Calculated properties

SiN(C(CH3)(NCH(CH3)2))(CH(CH3)2) adsorbate on the Ni/Si-terminated NiSi(111) slab; rev-vdW-DF2; minimum adsorbate–surface N–Si distance 1.87 Å; d_min(Si_ads-Si_surf) 2.34 Å; minimum adsorbate–surface Si–Ni distance 2.35 Å; maximum C-C bond length within the adsorbate 1.53 Å; longest C-N bond length in the adsorbate 1.50 Å; r(N–Si) within the adsorbate 1.83 Å